{"formula": "amorphous InGaO_x (In/Ga = 2/1)", "case": "O atom (bonded to 2 In and 1 Ga; 3.81 Å from the defect) at interstitial H (charge -1; as a hydroxyl; nearest metals Ga at 2.4 Å, In at 2.5 Å, In at 2.6 Å, In at 2.6 Å and In at 2.9 Å)", "xc": "DFT (r2SCAN)", "remark": "not checked against measurements; a learned potential made the glass; it may ionize in a larger cell; metals trap two of the electrons, and in HSE06 such forms are almost never as stable as charge +1; without the cell's charged background, about 0.2 eV higher per unit of positive charge; with the core hole its sign may differ", "initial-state oxygen 1s core-electron binding energy minus its mean value in the film without defects [eV]": -0.17, "initial-state contribution to the O 1s binding energy shift, referenced to the same atom with no defect present [eV]": 0.21}